First-principles data

Crystal  Space group  Theory  Remark  Alloy formation enthalpy from the I4/mmm parent compounds TiRh8 and TiAu8 [meV atom⁻¹]
TiRh3Au5  Imm2  MS-PBEl  doubtful: it includes the strain energy of another functional's geometry  4.018